- orthorhombic Pd₂S₃ [Pmmn], neutral Pd vacancy, 30 atoms/cell: HSE06+D3(BJ) calculated largest E_g near the Fermi energy 1.040 eV
- orthorhombic As₂GeRb₂ [Ibam], Sb replacing As, 1 out of 12: DFT-HSE06 calculated largest E_g near the Fermi energy 1.524 eV, calculated energy of the lowest unoccupied state relative to the highest occupied state 1.524 eV
- monoclinic CdMg₃Se₆Zn₂ [Cm]: BEEF-vdW calculated largest E_g near the Fermi energy 1.460 eV, calculated energy of the lowest unoccupied state relative to the highest occupied state 1.460 eV
- monoclinic barium carbonate [P2₁/m]: DFT-HSE06 calculated largest E_g near the Fermi energy 6.259 eV, calculated energy of the lowest unoccupied state relative to the highest occupied state 6.259 eV
- monoclinic KS₅Ta [P2₁/c], neutral native S interstitial, 56 atoms/cell: DFT-PBEsol calculated largest E_g near the Fermi energy 1.324 eV, calculated energy of the lowest unoccupied state relative to the highest occupied state 1.324 eV
- BaNpP2O8 [C2/c], neutral O vacancy (site 4 of 4), 48-atom cell: DFT-HSE06 calculated largest E_g near the Fermi energy 2.723 eV, calculated energy of the lowest unoccupied state relative to the highest occupied state 2.723 eV, total spin moment per cell 12 μ_B, maximum local spin moment 2.659 μ_B
- orthorhombic FrRbSb₃ [Fmmm]: HISS calculated largest E_g near the Fermi energy 0.520 eV, calculated energy of the lowest unoccupied state relative to the highest occupied state 0.520 eV
- Cd3ZnS3Se [Amm2]: DFT-HSE06 calculated largest E_g near the Fermi energy 1.811 eV, calculated energy of the lowest unoccupied state relative to the highest occupied state 1.811 eV